Relaxed structures from a DFT study of the reaction RuCp2 → C10H9Ru* + H* (dissociative adsorption) on bare Ir(111)

They can include metastable forms and reference structures, such as a clean host or a free molecule. Learned potentials proposed many of the starting structures, and made any amorphous part.

A slab (C10H10Ir64Ru), relaxed in r2SCAN+rVV10 with the first 32 atoms held:
85
Lattice="10.8437 0 0 -5.4218 9.3909 0 0 0 25" pbc="T T F"
Ir 0 1.565 6
Ir 2.711 1.565 6
Ir 5.422 1.565 6
Ir 8.133 1.565 6
Ir -1.355 3.913 6
Ir 1.355 3.913 6
Ir 4.066 3.913 6
Ir 6.777 3.913 6
Ir -2.711 6.261 6
Ir 0 6.261 6
Ir 2.711 6.261 6
Ir 5.422 6.261 6
Ir -4.066 8.608 6
Ir -1.355 8.608 6
Ir 1.355 8.608 6
Ir 4.066 8.608 6
Ir 1.355 0.783 8.213
Ir 4.066 0.783 8.213
Ir 6.777 0.783 8.213
Ir 9.488 0.783 8.213
Ir 0 3.13 8.213
Ir 2.711 3.13 8.213
Ir 5.422 3.13 8.213
Ir 8.133 3.13 8.213
Ir -1.356 5.478 8.213
Ir 1.355 5.478 8.213
Ir 4.066 5.478 8.213
Ir 6.777 5.478 8.213
Ir -2.711 7.826 8.213
Ir 0 7.826 8.213
Ir 2.711 7.826 8.213
Ir 5.422 7.826 8.213
Ir 2.707 0.001 10.387
Ir 5.419 0.002 10.391
Ir 8.131 0.002 10.391
Ir 10.842 0 10.388
Ir 1.353 2.348 10.395
Ir 4.064 2.348 10.391
Ir 6.775 2.349 10.393
Ir 9.486 2.349 10.391
Ir 0 4.698 10.399
Ir 2.708 4.696 10.396
Ir 5.421 4.697 10.39
Ir 8.13 4.698 10.391
Ir -1.359 7.045 10.395
Ir 1.352 7.043 10.397
Ir 4.064 7.045 10.394
Ir 6.774 7.046 10.387
Ir -0.001 1.561 12.569
Ir 2.714 1.561 12.568
Ir 5.422 1.564 12.571
Ir 8.135 1.563 12.571
Ir -1.366 3.907 12.563
Ir 1.359 3.905 12.577
Ir 4.076 3.907 12.564
Ir 6.778 3.914 12.571
Ir -2.715 6.26 12.568
Ir -0.005 6.266 12.576
Ir 2.718 6.264 12.569
Ir 5.425 6.26 12.569
Ir -4.066 8.608 12.569
Ir -1.357 8.612 12.568
Ir 1.356 8.618 12.564
Ir 4.068 8.609 12.569
H 1.773 3.17 15.547
H -0.733 4.186 15.471
C 1.512 4.218 15.535
C 0.183 4.757 15.523
C 0.285 6.188 15.527
H -0.541 6.883 15.535
H 3.51 5.237 15.626
C 2.434 5.316 15.6
C 1.677 6.531 15.597
H 2.08 7.532 15.616
Ru 1.156 5.37 17.366
H 1.59 3.1 19.147
H -0.881 4.179 19.087
C 0.048 4.724 19.127
H -0.619 6.862 19.135
C 1.357 4.154 19.161
H 3.378 5.115 19.24
C 2.305 5.221 19.209
C 0.188 6.146 19.156
C 1.581 6.453 19.205
H 2.012 7.442 19.233

A slab (C10H10Ir64Ru), relaxed in r2SCAN+rVV10 with the first 32 atoms held:
85
Lattice="10.8437 0 0 -5.4218 9.3909 0 0 0 25" pbc="T T F"
Ir 0 1.565 6
Ir 2.711 1.565 6
Ir 5.422 1.565 6
Ir 8.133 1.565 6
Ir -1.355 3.913 6
Ir 1.355 3.913 6
Ir 4.066 3.913 6
Ir 6.777 3.913 6
Ir -2.711 6.261 6
Ir 0 6.261 6
Ir 2.711 6.261 6
Ir 5.422 6.261 6
Ir -4.066 8.608 6
Ir -1.355 8.608 6
Ir 1.355 8.608 6
Ir 4.066 8.608 6
Ir 1.355 0.783 8.213
Ir 4.066 0.783 8.213
Ir 6.777 0.783 8.213
Ir 9.488 0.783 8.213
Ir 0 3.13 8.213
Ir 2.711 3.13 8.213
Ir 5.422 3.13 8.213
Ir 8.133 3.13 8.213
Ir -1.356 5.478 8.213
Ir 1.355 5.478 8.213
Ir 4.066 5.478 8.213
Ir 6.777 5.478 8.213
Ir -2.711 7.826 8.213
Ir 0 7.826 8.213
Ir 2.711 7.826 8.213
Ir 5.422 7.826 8.213
Ir 0.002 0.006 10.39
Ir 2.706 0.006 10.394
Ir 5.415 0.002 10.388
Ir 8.13 0 10.389
Ir 4.055 2.349 10.394
Ir -1.35 2.351 10.391
Ir 1.358 2.355 10.417
Ir 6.772 2.35 10.388
Ir -2.707 4.697 10.391
Ir 0.011 4.689 10.407
Ir 2.698 4.687 10.406
Ir 5.411 4.695 10.395
Ir -4.067 7.048 10.39
Ir -1.356 7.039 10.392
Ir 1.352 7.038 10.389
Ir 4.062 7.04 10.392
Ir -0.025 1.545 12.557
Ir 2.716 1.562 12.639
Ir 5.432 1.56 12.557
Ir 8.127 1.566 12.568
Ir -1.372 3.914 12.563
Ir 4.089 3.922 12.564
Ir 6.778 3.914 12.569
Ir -2.714 6.261 12.569
Ir -0.006 6.275 12.566
Ir 2.714 6.279 12.561
Ir 5.426 6.263 12.571
Ir -4.071 8.6 12.569
Ir -1.35 8.6 12.563
Ir 1.357 8.611 12.568
Ir 4.066 8.606 12.57
Ir 1.355 3.919 12.714
H 2.593 1.776 14.35
C 1.383 3.838 14.707
H -1.953 9.122 15.136
H 5.334 1.675 15.242
H -0.207 2.33 15.221
H 3.049 5.223 15.266
C 0.554 3.018 15.566
C 2.27 4.546 15.587
C 3.621 0.412 15.963
C 4.609 1.45 16.016
Ru 2.607 2.407 16.142
C 0.822 3.34 16.925
C 1.899 4.282 16.938
C 2.857 0.453 17.154
C 4.467 2.124 17.256
H -3.389 9.192 17.401
H 5.062 2.957 17.596
H 0.311 2.937 17.788
H 2.353 4.719 17.816
C 3.375 1.516 17.958
H 3.002 1.814 18.927

A slab (C10H10Ir64Ru), relaxed in r2SCAN+rVV10 with the first 32 atoms held:
85
Lattice="10.8437 0 0 -5.4218 9.3909 0 0 0 25" pbc="T T F"
Ir 0 1.565 6
Ir 2.711 1.565 6
Ir 5.422 1.565 6
Ir 8.133 1.565 6
Ir -1.355 3.913 6
Ir 1.355 3.913 6
Ir 4.066 3.913 6
Ir 6.777 3.913 6
Ir -2.711 6.261 6
Ir 0 6.261 6
Ir 2.711 6.261 6
Ir 5.422 6.261 6
Ir -4.066 8.608 6
Ir -1.355 8.608 6
Ir 1.355 8.608 6
Ir 4.066 8.608 6
Ir 1.355 0.783 8.213
Ir 4.066 0.783 8.213
Ir 6.777 0.783 8.213
Ir 9.488 0.783 8.213
Ir 0 3.13 8.213
Ir 2.711 3.13 8.213
Ir 5.422 3.13 8.213
Ir 8.133 3.13 8.213
Ir -1.356 5.478 8.213
Ir 1.355 5.478 8.213
Ir 4.066 5.478 8.213
Ir 6.777 5.478 8.213
Ir -2.711 7.826 8.213
Ir 0 7.826 8.213
Ir 2.711 7.826 8.213
Ir 5.422 7.826 8.213
Ir 2.709 0.001 10.394
Ir 5.42 0.001 10.392
Ir 8.13 0.001 10.392
Ir 10.841 0.002 10.394
Ir 4.064 2.348 10.393
Ir 6.775 2.35 10.39
Ir 9.486 2.349 10.393
Ir 1.354 2.351 10.398
Ir -0.001 4.697 10.397
Ir 2.706 4.697 10.397
Ir 5.42 4.698 10.388
Ir 8.129 4.698 10.388
Ir -1.359 7.045 10.388
Ir 1.353 7.044 10.392
Ir 4.065 7.045 10.389
Ir 6.774 7.043 10.388
Ir -0.006 1.558 12.57
Ir 2.718 1.558 12.571
Ir 5.426 1.563 12.569
Ir 8.13 1.564 12.569
Ir -1.365 3.916 12.562
Ir 1.355 3.918 12.586
Ir 4.077 3.916 12.563
Ir 6.778 3.912 12.569
Ir -2.711 6.261 12.569
Ir -0.002 6.267 12.567
Ir 2.713 6.267 12.567
Ir 5.423 6.261 12.569
Ir -4.066 8.602 12.566
Ir -1.353 8.605 12.569
Ir 1.356 8.608 12.572
Ir 4.065 8.605 12.569
C 1.33 3.752 15.427
H 1.287 4.831 15.389
C 0.204 2.865 15.534
C 2.524 2.958 15.525
H -0.835 3.157 15.5
H 3.537 3.332 15.481
C 0.703 1.527 15.635
C 2.135 1.584 15.626
H 0.106 0.63 15.705
H 2.803 0.738 15.695
Ru 1.38 2.695 17.354
H 1.315 5.132 18.957
C 0.212 3.19 19.124
C 2.524 3.254 19.121
H -0.822 3.495 19.096
H 3.54 3.615 19.092
C 1.345 4.058 19.054
C 0.692 1.849 19.236
C 2.12 1.889 19.235
H 0.082 0.962 19.307
H 2.777 1.036 19.304

A slab (C10H10Ir64Ru), relaxed in r2SCAN+rVV10 with the first 32 atoms held:
85
Lattice="10.8437 0 0 -5.4218 9.3909 0 0 0 25" pbc="T T F"
Ir 0 1.565 6
Ir 2.711 1.565 6
Ir 5.422 1.565 6
Ir 8.133 1.565 6
Ir -1.356 3.913 6
Ir 1.356 3.913 6
Ir 4.066 3.913 6
Ir 6.777 3.913 6
Ir -2.711 6.261 6
Ir 0 6.261 6
Ir 2.711 6.261 6
Ir 5.422 6.261 6
Ir -4.066 8.608 6
Ir -1.356 8.608 6
Ir 1.356 8.608 6
Ir 4.066 8.608 6
Ir 1.356 0.783 8.214
Ir 4.066 0.783 8.214
Ir 6.777 0.783 8.214
Ir 9.488 0.783 8.214
Ir 0 3.13 8.214
Ir 2.711 3.13 8.214
Ir 5.422 3.13 8.214
Ir 8.133 3.13 8.214
Ir -1.356 5.478 8.214
Ir 1.356 5.478 8.214
Ir 4.066 5.478 8.214
Ir 6.777 5.478 8.214
Ir -2.711 7.826 8.214
Ir 0 7.826 8.214
Ir 2.711 7.826 8.214
Ir 5.422 7.826 8.214
Ir 2.709 0.002 10.396
Ir 5.419 0.001 10.393
Ir 8.13 0.002 10.393
Ir 10.841 0.002 10.394
Ir 1.355 2.349 10.398
Ir 4.064 2.348 10.396
Ir 6.775 2.35 10.39
Ir 9.486 2.349 10.394
Ir -0.002 4.697 10.395
Ir 2.707 4.697 10.395
Ir 5.42 4.698 10.389
Ir 8.128 4.698 10.388
Ir -1.359 7.044 10.389
Ir 1.353 7.045 10.393
Ir 4.064 7.045 10.39
Ir 6.774 7.043 10.389
Ir -0.007 1.562 12.571
Ir 2.717 1.56 12.579
Ir 5.428 1.563 12.568
Ir 8.13 1.565 12.57
Ir -1.363 3.916 12.564
Ir 1.353 3.919 12.577
Ir 4.075 3.917 12.564
Ir 6.778 3.913 12.57
Ir -2.71 6.26 12.569
Ir -0.002 6.265 12.568
Ir 2.712 6.265 12.569
Ir 5.422 6.261 12.57
Ir -4.067 8.6 12.565
Ir -1.351 8.604 12.569
Ir 1.356 8.608 12.572
Ir 4.065 8.606 12.57
H 3.323 1.015 15.54
C 2.457 1.66 15.53
C 2.474 3.094 15.532
C 1.115 3.553 15.542
H 3.355 3.718 15.486
H 0.745 0.211 15.608
C 1.089 1.234 15.595
H -0.819 2.417 15.621
C 0.26 2.402 15.595
H 0.792 4.584 15.554
Ru 1.53 2.418 17.369
H 3.483 1.173 19.145
C 2.533 3.201 19.137
H 3.381 3.868 19.103
H 0.953 0.244 19.229
C 1.247 1.281 19.204
C 2.587 1.774 19.163
H -0.714 2.366 19.231
C 0.364 2.405 19.207
C 1.159 3.591 19.166
H 0.786 4.603 19.151

A slab (C10H10Ir64Ru), relaxed in r2SCAN+rVV10 with the first 32 atoms held:
85
Lattice="10.8437 0 0 -5.4218 9.3909 0 0 0 25" pbc="T T F"
Ir 0 1.565 6
Ir 2.711 1.565 6
Ir 5.422 1.565 6
Ir 8.133 1.565 6
Ir -1.355 3.913 6
Ir 1.355 3.913 6
Ir 4.066 3.913 6
Ir 6.777 3.913 6
Ir -2.711 6.261 6
Ir 0 6.261 6
Ir 2.711 6.261 6
Ir 5.422 6.261 6
Ir -4.066 8.608 6
Ir -1.355 8.608 6
Ir 1.355 8.608 6
Ir 4.066 8.608 6
Ir 1.355 0.783 8.213
Ir 4.066 0.783 8.213
Ir 6.777 0.783 8.213
Ir 9.488 0.783 8.213
Ir 0 3.13 8.213
Ir 2.711 3.13 8.213
Ir 5.422 3.13 8.213
Ir 8.133 3.13 8.213
Ir -1.356 5.478 8.213
Ir 1.355 5.478 8.213
Ir 4.066 5.478 8.213
Ir 6.777 5.478 8.213
Ir -2.711 7.826 8.213
Ir 0 7.826 8.213
Ir 2.711 7.826 8.213
Ir 5.422 7.826 8.213
Ir 0.002 0.003 10.379
Ir 2.707 0.018 10.401
Ir 5.417 0.006 10.388
Ir 8.132 0.005 10.388
Ir 1.358 2.342 10.441
Ir 4.052 2.347 10.403
Ir 6.777 2.349 10.394
Ir -1.341 2.352 10.408
Ir -2.706 4.697 10.389
Ir 0.001 4.687 10.41
Ir 2.696 4.688 10.406
Ir 5.409 4.694 10.396
Ir 1.353 7.043 10.388
Ir 4.062 7.045 10.393
Ir -4.069 7.053 10.388
Ir -1.357 7.05 10.39
Ir -0.027 1.57 12.636
Ir 5.445 1.567 12.562
Ir 8.114 1.556 12.573
Ir -1.354 3.909 12.593
Ir 4.085 3.939 12.566
Ir 6.774 3.922 12.557
Ir -2.716 6.274 12.556
Ir -0.008 6.3 12.567
Ir 2.72 6.283 12.565
Ir 5.429 6.27 12.571
Ir -4.081 8.607 12.558
Ir -1.35 8.604 12.563
Ir 1.36 8.611 12.569
Ir 4.067 8.617 12.567
Ir 2.731 1.552 12.678
Ir 1.343 3.953 12.665
H 1.226 4.121 14.397
C 2.712 1.858 14.613
Ru -0.118 3.075 14.847
H 8.094 4.612 14.946
H 4.73 2.629 15.101
H 0.952 0.715 15.269
C 3.751 2.316 15.44
C 1.525 1.621 15.47
C -2.006 4.111 15.548
H 8.068 2.011 15.644
C 8.804 2.741 15.949
H -0.554 5.748 15.984
C -0.859 4.721 16.128
C 2.017 1.821 16.824
C 3.319 2.27 16.788
C -0.93 2.514 16.8
C -0.197 3.746 16.926
H -0.693 1.572 17.267
H 0.692 3.91 17.512
H 3.925 2.522 17.648
H 1.468 1.597 17.728

A slab (C10H10Ir64Ru), relaxed in r2SCAN+rVV10 with the first 32 atoms held:
85
Lattice="10.8437 0 0 -5.4218 9.3909 0 0 0 25" pbc="T T F"
Ir 0 1.565 6
Ir 2.711 1.565 6
Ir 5.422 1.565 6
Ir 8.133 1.565 6
Ir -1.356 3.913 6
Ir 1.356 3.913 6
Ir 4.066 3.913 6
Ir 6.777 3.913 6
Ir -2.711 6.261 6
Ir 0 6.261 6
Ir 2.711 6.261 6
Ir 5.422 6.261 6
Ir -4.066 8.608 6
Ir -1.356 8.608 6
Ir 1.356 8.608 6
Ir 4.066 8.608 6
Ir 1.356 0.783 8.214
Ir 4.066 0.783 8.214
Ir 6.777 0.783 8.214
Ir 9.488 0.783 8.214
Ir 0 3.13 8.214
Ir 2.711 3.13 8.214
Ir 5.422 3.13 8.214
Ir 8.133 3.13 8.214
Ir -1.356 5.478 8.214
Ir 1.356 5.478 8.214
Ir 4.066 5.478 8.214
Ir 6.777 5.478 8.214
Ir -2.711 7.826 8.214
Ir 0 7.826 8.214
Ir 2.711 7.826 8.214
Ir 5.422 7.826 8.214
Ir 2.695 0.007 10.42
Ir 5.415 0.004 10.383
Ir 8.134 0 10.387
Ir -1.355 2.347 10.383
Ir 1.362 2.344 10.397
Ir 4.053 2.343 10.398
Ir 6.765 2.35 10.378
Ir 0.003 4.69 10.388
Ir 2.708 4.691 10.394
Ir 5.41 4.7 10.401
Ir 8.122 4.703 10.385
Ir -1.361 7.046 10.385
Ir 1.353 7.043 10.382
Ir 4.065 7.047 10.389
Ir -4.067 7.06 10.408
Ir -5.411 9.387 10.405
Ir -0.064 1.588 12.532
Ir -1.301 8.573 12.541
Ir 5.443 1.556 12.562
Ir 8.119 1.57 12.563
Ir -1.369 3.918 12.566
Ir 1.327 3.939 12.593
Ir 4.081 3.914 12.587
Ir 6.782 3.902 12.563
Ir -2.699 6.247 12.567
Ir 0.005 6.248 12.564
Ir 2.702 6.274 12.565
Ir 5.421 6.267 12.558
Ir 1.366 8.607 12.566
Ir 4.05 8.609 12.571
Ir 2.714 1.509 12.694
Ir -4.071 8.591 12.77
H 2.725 3.146 13.623
C 2.069 0.461 14.396
H 5.199 5.679 14.668
H 0.149 1.538 14.968
H -1.544 8.628 15.025
C 1.034 0.996 15.291
C -2.426 9.186 15.322
C 5.403 6.276 15.555
H 3.583 7.565 15.695
Ru -4.363 8.261 15.808
C 4.523 7.244 16.119
H 7.365 5.443 16.203
C 6.539 6.112 16.388
C 1.425 0.835 16.64
C 2.644 0.089 16.658
C 5.103 7.662 17.351
H 0.888 1.197 17.504
C 6.35 6.966 17.516
H -2.233 9.173 17.539
H 4.68 8.375 18.042
H -3.822 7.065 18.356

A slab (C10H10Ir64Ru), relaxed in r2SCAN+rVV10 with the first 32 atoms held:
85
Lattice="10.8437 0 0 -5.4218 9.3909 0 0 0 27.5" pbc="T T F"
Ir 0 1.565 6
Ir 2.711 1.565 6
Ir 5.422 1.565 6
Ir 8.133 1.565 6
Ir -1.355 3.913 6
Ir 1.355 3.913 6
Ir 4.066 3.913 6
Ir 6.777 3.913 6
Ir -2.711 6.261 6
Ir 0 6.261 6
Ir 2.711 6.261 6
Ir 5.422 6.261 6
Ir -4.066 8.608 6
Ir -1.355 8.608 6
Ir 1.355 8.608 6
Ir 4.066 8.608 6
Ir 1.355 0.783 8.213
Ir 4.066 0.783 8.213
Ir 6.777 0.783 8.213
Ir 9.488 0.783 8.213
Ir 0 3.13 8.213
Ir 2.711 3.13 8.213
Ir 5.422 3.13 8.213
Ir 8.133 3.13 8.213
Ir -1.356 5.478 8.213
Ir 1.355 5.478 8.213
Ir 4.066 5.478 8.213
Ir 6.777 5.478 8.213
Ir -2.711 7.826 8.213
Ir 0 7.826 8.213
Ir 2.711 7.826 8.213
Ir 5.422 7.826 8.213
Ir 2.707 0.001 10.387
Ir 5.419 0.002 10.391
Ir 8.131 0.002 10.391
Ir 10.842 0 10.388
Ir 1.353 2.348 10.395
Ir 4.064 2.348 10.391
Ir 6.775 2.349 10.393
Ir 9.486 2.349 10.391
Ir 0 4.698 10.398
Ir 2.707 4.696 10.396
Ir 5.421 4.697 10.391
Ir 8.13 4.698 10.391
Ir -1.359 7.045 10.395
Ir 1.352 7.043 10.397
Ir 4.064 7.045 10.393
Ir 6.774 7.046 10.387
Ir -0.001 1.561 12.569
Ir 2.714 1.561 12.568
Ir 5.422 1.564 12.571
Ir 8.135 1.564 12.571
Ir -1.366 3.907 12.563
Ir 1.359 3.905 12.576
Ir 4.076 3.907 12.564
Ir 6.778 3.914 12.571
Ir -2.715 6.261 12.568
Ir -0.005 6.266 12.577
Ir 2.718 6.264 12.57
Ir 5.424 6.26 12.569
Ir -4.066 8.608 12.569
Ir -1.357 8.612 12.568
Ir 1.356 8.619 12.564
Ir 4.068 8.61 12.569
H 1.695 3.149 15.548
H -0.78 4.235 15.463
C 1.465 4.204 15.534
C 0.151 4.78 15.519
C 0.293 6.207 15.524
H -0.513 6.926 15.53
H 3.49 5.166 15.634
C 2.416 5.275 15.606
C 1.694 6.511 15.6
H 2.126 7.5 15.623
Ru 1.133 5.363 17.366
H 1.616 3.104 19.147
H -0.882 4.119 19.076
C 0.034 4.688 19.122
H -0.688 6.809 19.128
C 1.357 4.151 19.161
C 2.276 5.242 19.215
C 0.137 6.113 19.152
C 1.522 6.455 19.208
H 1.927 7.455 19.239
H 3.352 5.163 19.251

A slab (C10H10Ir64Ru), relaxed in r2SCAN+rVV10 with the first 32 atoms held:
85
Lattice="10.8437 0 0 -5.4218 9.3909 0 0 0 27.5" pbc="T T F"
Ir 0 1.565 6
Ir 2.711 1.565 6
Ir 5.422 1.565 6
Ir 8.133 1.565 6
Ir -1.355 3.913 6
Ir 1.355 3.913 6
Ir 4.066 3.913 6
Ir 6.777 3.913 6
Ir -2.711 6.261 6
Ir 0 6.261 6
Ir 2.711 6.261 6
Ir 5.422 6.261 6
Ir -4.066 8.608 6
Ir -1.355 8.608 6
Ir 1.355 8.608 6
Ir 4.066 8.608 6
Ir 1.355 0.783 8.213
Ir 4.066 0.783 8.213
Ir 6.777 0.783 8.213
Ir 9.488 0.783 8.213
Ir 0 3.13 8.213
Ir 2.711 3.13 8.213
Ir 5.422 3.13 8.213
Ir 8.133 3.13 8.213
Ir -1.356 5.478 8.213
Ir 1.355 5.478 8.213
Ir 4.066 5.478 8.213
Ir 6.777 5.478 8.213
Ir -2.711 7.826 8.213
Ir 0 7.826 8.213
Ir 2.711 7.826 8.213
Ir 5.422 7.826 8.213
Ir 0.002 0.006 10.389
Ir 2.706 0.006 10.394
Ir 5.415 0.002 10.388
Ir 8.13 0 10.389
Ir 4.054 2.349 10.395
Ir -1.35 2.351 10.391
Ir 1.358 2.355 10.417
Ir 6.772 2.35 10.388
Ir -2.707 4.697 10.391
Ir 0.011 4.689 10.407
Ir 2.698 4.687 10.406
Ir 5.411 4.695 10.395
Ir -4.067 7.048 10.39
Ir -1.356 7.039 10.392
Ir 1.352 7.038 10.389
Ir 4.062 7.04 10.392
Ir -0.026 1.545 12.557
Ir 2.716 1.562 12.639
Ir 5.432 1.561 12.558
Ir 8.127 1.566 12.568
Ir -1.372 3.914 12.563
Ir 4.089 3.922 12.564
Ir 6.778 3.914 12.569
Ir -2.714 6.261 12.569
Ir -0.006 6.275 12.567
Ir 2.714 6.279 12.561
Ir 5.426 6.263 12.571
Ir -4.071 8.6 12.568
Ir -1.35 8.6 12.563
Ir 1.357 8.611 12.568
Ir 4.066 8.606 12.57
Ir 1.354 3.919 12.714
H 2.589 1.775 14.349
C 1.384 3.839 14.707
H -2.012 9.093 15.141
H 5.307 1.614 15.245
H -0.225 2.353 15.224
H 3.069 5.202 15.264
C 0.545 3.03 15.568
C 2.281 4.535 15.586
C 3.574 0.382 15.968
C 4.579 1.403 16.019
Ru 2.592 2.393 16.144
C 0.819 3.349 16.926
C 1.908 4.278 16.937
C 2.81 0.437 17.159
C 4.448 2.081 17.258
H -3.446 9.191 17.407
H 5.057 2.905 17.597
H 0.304 2.954 17.789
H 2.368 4.71 17.814
C 3.346 1.493 17.961
H 2.978 1.8 18.929

A slab (C10H10Ir64Ru), relaxed in r2SCAN+rVV10 with the first 32 atoms held:
85
Lattice="10.8437 0 0 -5.4218 9.3909 0 0 0 27.5" pbc="T T F"
Ir 0 1.565 6
Ir 2.711 1.565 6
Ir 5.422 1.565 6
Ir 8.133 1.565 6
Ir -1.355 3.913 6
Ir 1.355 3.913 6
Ir 4.066 3.913 6
Ir 6.777 3.913 6
Ir -2.711 6.261 6
Ir 0 6.261 6
Ir 2.711 6.261 6
Ir 5.422 6.261 6
Ir -4.066 8.608 6
Ir -1.355 8.608 6
Ir 1.355 8.608 6
Ir 4.066 8.608 6
Ir 1.355 0.783 8.213
Ir 4.066 0.783 8.213
Ir 6.777 0.783 8.213
Ir 9.488 0.783 8.213
Ir 0 3.13 8.213
Ir 2.711 3.13 8.213
Ir 5.422 3.13 8.213
Ir 8.133 3.13 8.213
Ir -1.356 5.478 8.213
Ir 1.355 5.478 8.213
Ir 4.066 5.478 8.213
Ir 6.777 5.478 8.213
Ir -2.711 7.826 8.213
Ir 0 7.826 8.213
Ir 2.711 7.826 8.213
Ir 5.422 7.826 8.213
Ir 2.709 0.001 10.394
Ir 5.42 0.001 10.392
Ir 8.13 0.001 10.392
Ir 10.841 0.002 10.394
Ir 4.064 2.348 10.393
Ir 6.775 2.35 10.39
Ir 9.486 2.349 10.393
Ir 1.354 2.351 10.398
Ir -0.001 4.697 10.397
Ir 2.706 4.697 10.397
Ir 5.42 4.698 10.388
Ir 8.129 4.698 10.388
Ir -1.359 7.045 10.388
Ir 1.353 7.044 10.392
Ir 4.065 7.045 10.389
Ir 6.774 7.043 10.388
Ir -0.006 1.558 12.57
Ir 2.718 1.557 12.571
Ir 5.426 1.563 12.569
Ir 8.13 1.564 12.569
Ir -1.365 3.916 12.562
Ir 1.355 3.918 12.587
Ir 4.077 3.916 12.563
Ir 6.778 3.912 12.569
Ir -2.711 6.261 12.569
Ir -0.002 6.267 12.567
Ir 2.713 6.268 12.567
Ir 5.423 6.261 12.569
Ir -4.066 8.602 12.566
Ir -1.353 8.605 12.569
Ir 1.356 8.608 12.572
Ir 4.065 8.605 12.569
C 1.333 3.756 15.425
H 1.291 4.835 15.385
C 0.205 2.871 15.534
C 2.525 2.96 15.525
H -0.834 3.165 15.499
H 3.539 3.331 15.48
C 0.701 1.533 15.638
C 2.133 1.587 15.629
H 0.102 0.637 15.71
H 2.799 0.74 15.7
Ru 1.38 2.703 17.354
H 1.316 5.145 18.951
C 0.213 3.204 19.123
C 2.525 3.267 19.12
H -0.821 3.509 19.094
H 3.541 3.628 19.09
C 1.346 4.071 19.051
C 0.692 1.863 19.239
C 2.12 1.902 19.237
H 0.082 0.976 19.312
H 2.777 1.049 19.309

A slab (C10H10Ir64Ru), relaxed in r2SCAN+rVV10 with the first 32 atoms held:
85
Lattice="10.8437 0 0 -5.4218 9.3909 0 0 0 27.5" pbc="T T F"
Ir 0 1.565 6
Ir 2.711 1.565 6
Ir 5.422 1.565 6
Ir 8.133 1.565 6
Ir -1.356 3.913 6
Ir 1.356 3.913 6
Ir 4.066 3.913 6
Ir 6.777 3.913 6
Ir -2.711 6.261 6
Ir 0 6.261 6
Ir 2.711 6.261 6
Ir 5.422 6.261 6
Ir -4.066 8.608 6
Ir -1.356 8.608 6
Ir 1.356 8.608 6
Ir 4.066 8.608 6
Ir 1.356 0.783 8.214
Ir 4.066 0.783 8.214
Ir 6.777 0.783 8.214
Ir 9.488 0.783 8.214
Ir 0 3.13 8.214
Ir 2.711 3.13 8.214
Ir 5.422 3.13 8.214
Ir 8.133 3.13 8.214
Ir -1.356 5.478 8.214
Ir 1.356 5.478 8.214
Ir 4.066 5.478 8.214
Ir 6.777 5.478 8.214
Ir -2.711 7.826 8.214
Ir 0 7.826 8.214
Ir 2.711 7.826 8.214
Ir 5.422 7.826 8.214
Ir 2.709 0.002 10.396
Ir 5.419 0.001 10.393
Ir 8.13 0.002 10.393
Ir 10.841 0.002 10.394
Ir 1.355 2.349 10.398
Ir 4.064 2.348 10.396
Ir 6.775 2.35 10.39
Ir 9.486 2.349 10.394
Ir -0.002 4.697 10.395
Ir 2.707 4.697 10.395
Ir 5.42 4.698 10.389
Ir 8.128 4.698 10.388
Ir -1.359 7.044 10.389
Ir 1.353 7.045 10.393
Ir 4.064 7.045 10.39
Ir 6.774 7.043 10.389
Ir -0.007 1.562 12.571
Ir 2.717 1.56 12.579
Ir 5.428 1.563 12.568
Ir 8.13 1.565 12.57
Ir -1.363 3.916 12.564
Ir 1.353 3.919 12.577
Ir 4.075 3.917 12.564
Ir 6.778 3.913 12.57
Ir -2.71 6.26 12.569
Ir -0.002 6.265 12.568
Ir 2.712 6.265 12.569
Ir 5.422 6.261 12.57
Ir -4.067 8.6 12.565
Ir -1.351 8.604 12.569
Ir 1.356 8.608 12.572
Ir 4.065 8.606 12.57
H 3.322 1.015 15.541
C 2.456 1.66 15.531
C 2.472 3.094 15.533
C 1.114 3.553 15.543
H 3.353 3.718 15.487
H 0.743 0.211 15.609
C 1.087 1.234 15.596
H -0.821 2.417 15.622
C 0.259 2.402 15.596
H 0.791 4.584 15.554
Ru 1.529 2.419 17.37
H 3.481 1.174 19.146
C 2.532 3.202 19.138
H 3.379 3.868 19.104
H 0.951 0.244 19.23
C 1.245 1.282 19.205
C 2.585 1.775 19.164
H -0.716 2.366 19.232
C 0.362 2.406 19.208
C 1.157 3.591 19.167
H 0.784 4.603 19.152
